Calculated properties

dried a-SiO2 with strained, exposed Si atoms and 1.4 free OH groups per nm², surface O atom (bonded to Si, and to Mo of the adsorbate; 0.2 Å below the adsorbate-free surface's top heavy atom) beside reacted MoOCl4 (inserted into a surface Si-O bond), coverage 0.69 per nm² by r2SCAN+rVV10 (remark: one small patch, and a learned potential made the glass; the surface is metastable, as it has a lower form; other products may be lower) => bond length O-Si 1.65 Å, bond length O-Mo (to the adsorbate) 1.85 Å